Calculated properties

Ba2AlTaO6 (Fm-3m) by vdW-DF-C09 (remark: doubtful) -> directionally averaged hole effective mass (harmonic mean) 1.138 mₑ
SnHfO2S (P4/mmm, #123) by DFT-PBE -> directionally averaged hole effective mass (harmonic mean) 0.118 mₑ
HgZnSiSe2S2 (P-4, #81), (110) plane strained biaxially by -1.5% by PBE+D3(BJ) -> directionally averaged hole effective mass (harmonic mean) 0.565 mₑ
SrBaHf2O6 (Fm-3m, #225) by DFT-PBE (remark: doubtful) -> directionally averaged hole effective mass (harmonic mean) 1.259 mₑ